DFT results

formula  symmetry  case  method  calculated minimum direct band gap [eV]
Al6As2P3Sb  C2  shear strain of +3.6% between the [010] and [001] directions  HSE06@PBE  1.644